{"formula": "LuO3Sc", "sg": "P63/mmc", "xc": "r²SCAN", "B/G ratio": 2.23, "speed of longitudinal sound waves [km/s]": 6.35, "transverse elastic wave velocity v_t [km/s]": 3.36, "mean sound speed [km/s]": 3.76, "Debye temperature T_D [K]": 475, "minimal lattice thermal conductivity (k_min) [W m-1 K-1]": 1.3}
{"formula": "HfIr4ScSi2", "sg": "Amm2", "xc": "r²SCAN", "avg. Bader vol. (Sc) [Å³]": 9.8, "avg. Bader vol. (Hf) [Å³]": 12.3, "avg. Bader vol. (Ir) [Å³]": 20.3, "avg. Bader vol. (Si) [Å³]": 9.6}
{"formula": "Ti2Ni", "sg": "Fd-3m", "xc": "r²SCAN", "color coordinate L*": 78, "CIELAB a*": 0.00, "CIELAB b* (+ yellow, − blue)": -3, "C*": 3}
{"formula": "Sc3RhPt2", "sg": "Cmmm", "xc": "r²SCAN", "Drude plasma frequency [eV]": 6.20, "root-mean-square Fermi velocity [×10⁵ m/s]": 6.78, "electrical resistivity times electron MFP [×10⁻¹⁶ Ω m²]": 9.02, "minimum plasma frequency [eV]": 6.09, "highest plasma frequency ω_p in any direction [eV]": 6.30, "product of resistivity and electron mean free path along the most favourable axis [×10⁻¹⁶ Ω m²]": 8.86}
{"formula": "CuPdSe3", "sg": "P21/m", "xc": "r²SCAN", "hyperbolic bandwidth [eV]": 0.00, "avg. Im ε_inter for λ from 800 to 2500 nm": 41}
{"formula": "Pt2Sc3Zn", "sg": "P-3m1", "xc": "r²SCAN", "color coordinate L*": 72, "CIELAB a*": 3, "CIELAB b* (+ yellow, − blue)": 21, "C*": 21}
{"formula": "C14 Mg2Tb", "xc": "r²SCAN", "mean atoms-in-molecules (AIM) charge on Tb [e]": 0.86}
{"formula": "O12SSi2Ta2", "sg": "Cc", "xc": "r²SCAN", "second-order elastic constant C46 [GPa]": -12.4}